Computed values

1. Co20Al3B6 (Fm-3m, No. 225), Br replacing B, 1 in every 6 substituted: DFT (PBEsol) density of states within about 0.4 eV of the Fermi level 1.083 states/eV per atom, spin polarisation near the Fermi level -39.61 %, largest spin moment on one atom 1.217 μB
2. Ti2GaC (R3m, No. 160): hybrid DFT (HSE06) calculated band gap 0.00 eV
3. ordered In1.5Al0.5O3 (P-6m2, No. 187), neutral O vacancy defect (next to 4 In), relative to the pure elements, supercell of 30 atoms: BEEF-vdW (remark: doubtful: it includes the strain energy of another functional's geometry) formation energy 3.29 eV
4. Sr2TiPtO6 (I4/m), (100) surface, 8.2 Å film: HISS electron affinity 4.77 eV